{"formula": "PbGe7", "sg": "P-4m2", "xc": "HSE", "atomic volume [Å³ per atom]": 25}